Calculated properties

We ran r²SCAN on the (001) surface of KW3Te3 (Pnma) (remark: on (001), next to W) and found that its r2SCAN H₂* dissociation barrier is 2.21 eV, its r2SCAN activation energy for H₂ dissociation from the gas phase is 2.13 eV, its r2SCAN dissociative adsorption energy of H₂ (adjacent fragments) is 2.12 eV and its r2SCAN transition-state energy for H₂ dissociation is 2.13 eV.

When the tetragonal LiPd₂ScTe₂ (1 1 0) surface (#115) is calculated with r²SCAN (remark: on (110), next to Pd), the r2SCAN H₂* dissociation barrier is 0.20 eV, the r2SCAN dissociative adsorption energy of H₂ (adjacent fragments) is -0.11 eV and the r2SCAN transition-state energy for H₂ dissociation is -0.05 eV.